{"formula": "trigonal Pb₃Se₂Te", "sg": "P3̄m1", "case": "(112̄0)-oriented surface, 6.6 Å thick layer", "xc": "r2SCAN+rVV10", "conduction band minimum below the vacuum level [eV]": 4.46}
{"formula": "NaIrS2", "sg": "P-3m1", "case": "(10-10) surface, 9.4 Å film", "xc": "HSEsol", "computed band-gap energy [eV]": 0.82}
{"formula": "tetragonal Al₂CuSc₃", "sg": "P4/mmm", "case": "(101)-oriented surface, 9.2 Å thick layer", "xc": "HSE06", "work function Φ [eV]": 3.67}
{"formula": "orthorhombic Y₂Ba₂Te₃SeH₂", "sg": "Fmmm", "xc": "PET-OMAD-S (machine-learned potential)", "heat of formation [eV atom⁻¹]": -1.31}
{"formula": "orthorhombic Ag₄Sr₂Te₃S", "sg": "Amm2", "xc": "HSE06", "remark": "doubtful: two programs disagree under PBEsol", "unit-cell parameter a [Å]": 6.132}
{"formula": "orthorhombic SnZn₂Zr₅", "sg": "Fmmm", "case": "neutral tin vacancy (V_Sn), 32-atom supercell, elemental reference states", "xc": "WC", "remark": "doubtful: it includes the strain energy of another functional's geometry", "energy of formation [eV]": 4.01}
{"formula": "LiNbO3-type TiZnO₃", "case": "iridium substituting for titanium (Ir_Ti), 1 of 8 replaced", "xc": "HSEsol", "computed HOMO-LUMO gap [eV]": 1.539, "total spin magnetic moment of the cell [μB]": 1}
{"formula": "hexagonal SnZr₄PN₂", "sg": "P6̄m2", "case": "(112̄0)-oriented surface, 8.3 Å thick layer", "xc": "PBEsol", "E_surf [J/m^2]": 1.88}
{"formula": "rhombohedral TlK₂SbCl₆", "sg": "R3", "case": "silicon substituting for antimony (Si_Sb), 1 of 4 replaced", "xc": "r2SCAN", "computed largest E_g near the Fermi energy [eV]": 1.285, "computed HOMO-LUMO gap [eV]": 0.000}
{"formula": "trigonal Cd₆S₄SeTe", "sg": "P3m1", "xc": "HSE06", "computed largest E_g near the Fermi energy [eV]": 0.737, "computed HOMO-LUMO gap [eV]": 0.737}
{"formula": "orthorhombic CaBa₅", "sg": "Amm2", "case": "(010)-oriented surface, 8.5 Å thick layer", "xc": "PET-OMAD-S (machine-learned potential)", "remark": "doubtful: the cells may differ in a second way, such as a distortion that only some of them made, so their differences needn't come from the stated change", "E_surf [J/m^2]": 0.28}
{"formula": "TaPt5", "case": "(110) film, about 14 Å thick ({311} on the underlying cubic axes), with Ni for the outermost Pt", "xc": "PBEsol", "work function Φ [eV]": 4.95}
{"formula": "orthorhombic Mo₃Nb₂Ta", "sg": "Amm2", "case": "(110)-oriented surface, 7.8 Å thick layer", "xc": "HSE06", "mean density of states in a window of roughly ±0.2 eV centred on E_F [states/eV per atom]": 0.656}
{"formula": "4H-ZnS", "case": "antimony substituting for sulfur (Sb_S) (site 2 of 2), 1 of 16 replaced", "xc": "PBEsol", "substitution energy [eV]": 3.14}
{"formula": "trigonal SnAuNiSb", "sg": "P3m1", "case": "(112̄0)-oriented surface, 6.2 Å thick layer", "xc": "OFR2", "mean density of states in a window of roughly ±0.2 eV centred on E_F [states/eV per atom]": 0.686}
{"formula": "tetragonal AgPd₂Cr", "sg": "P4/mmm", "xc": "HISS", "remark": "doubtful: the run may have ended in a false, metastable or unconverged electronic or spin state", "mean density of states in a window of roughly ±0.4 eV centred on E_F [states/eV per atom]": 0.407, "electron spin polarization in an energy window around E_F [%]": 47.89, "largest local magnetic moment (spin contribution) [μB]": 4.109}
{"formula": "orthorhombic TaSi₂C₃", "sg": "Cmc2₁", "case": "(010)-oriented surface, 8.5 Å thick layer", "xc": "HSE06", "remark": "doubtful: it includes the strain energy of another functional's geometry", "E_surf [J/m^2]": 2.33}
{"formula": "orthorhombic Cd₃Se₂Te", "sg": "Fdd2", "xc": "PET-OMat-S+D3(BJ) (machine-learned potential)", "heat of formation [eV atom⁻¹]": -0.48}
{"formula": "monoclinic Ni₃Pt₄Co₂", "sg": "C2/m", "case": "(100)-oriented surface, 12.2 Å thick layer", "xc": "HISS", "mean density of states in a window of roughly ±0.2 eV centred on E_F [states/eV per atom]": 0.271, "electron spin polarization in an energy window around E_F [%]": -10.86, "largest local magnetic moment (spin contribution) [μB]": 2.570}
{"formula": "MoSi2-type AlAu₂", "case": "cobalt substituting for aluminum (Co_Al), 1 of 9 replaced", "xc": "PBEsol", "mean density of states in a window of roughly ±0.4 eV centred on E_F [states/eV per atom]": 0.328, "electron spin polarization in an energy window around E_F [%]": -21.15, "total spin magnetic moment of the cell [μB]": 1.959, "largest local magnetic moment (spin contribution) [μB]": 1.737}
{"formula": "tetragonal CdLiPSe₄", "sg": "I4̄", "case": "(100)-oriented surface, 12.4 Å thick layer", "xc": "LDA", "computed direct band gap [eV]": 2.083}
{"formula": "Sc2Ir3Sn2", "sg": "R3m", "xc": "LDA", "mean density of states in a window of roughly ±0.4 eV centred on E_F [states/eV per atom]": 0.418}
{"formula": "trigonal Sn₃Zr₂S₅Se₅", "sg": "P3m1", "case": "bromine substituting for sulfur (Br_S) (site 3 of 5), 1 of 15 replaced", "xc": "LDA", "remark": "doubtful: the moment doesn't fit the electron count, so bands are partly filled on this k-mesh", "computed HOMO-LUMO gap [eV]": 0.000}
{"formula": "trigonal MnAgSe₂", "sg": "P3̄m1", "case": "(101̄0)-oriented surface, 6.5 Å thick layer", "xc": "SevenNet-0 (machine-learned potential)", "E_surf [J/m^2]": 0.22}
{"formula": "Pt₂Sc₃", "case": "(101̄0)-oriented film, thickness ~12 Å, Ni replacing the outermost Pt atoms", "xc": "PBEsol", "mean density of states in a window of roughly ±0.2 eV centred on E_F [states/eV per atom]": 0.906}
{"formula": "triclinic Cu₂BaGeS₃Se", "sg": "P1", "case": "neutral selenium vacancy (V_Se), 32-atom supercell, elemental reference states", "xc": "vdW-DF2", "remark": "doubtful: it includes the strain energy of another functional's geometry", "energy of formation [eV]": 0.60}
{"formula": "trigonal Zr₃HfSe₆Te₂", "sg": "P3m1", "case": "neutral selenium vacancy (V_Se) (site 2 of 6), 36-atom supercell, elemental reference states", "xc": "rVV10", "energy of formation [eV]": 3.63}
{"formula": "Ba2Pt3PdGa4", "sg": "C222", "case": "neutral Ga vacancy (site 2 of 3), 30-atom cell", "xc": "r2SCAN", "mean density of states in a window of roughly ±0.4 eV centred on E_F [states/eV per atom]": 0.477}
{"formula": "rhombohedral Ni₇Ti₆", "sg": "R3̄m", "case": "(101̄1)-oriented surface, 4.0 Å thick layer", "xc": "LDA", "work function Φ [eV]": 4.05}
{"formula": "orthorhombic HgCdSeTe", "sg": "Pmc2₁", "xc": "HSE06", "heat of formation [eV atom⁻¹]": -0.48}
{"formula": "monoclinic HgCu₂GeSSe₃", "sg": "Cm", "xc": "r2SCAN-L", "remark": "doubtful: it includes the strain energy of another functional's geometry", "heat of formation [eV atom⁻¹]": -0.27}
{"formula": "HfZr3S6", "sg": "C2/m", "xc": "HISS", "mean density of states in a window of roughly ±0.4 eV centred on E_F [states/eV per atom]": 0.339}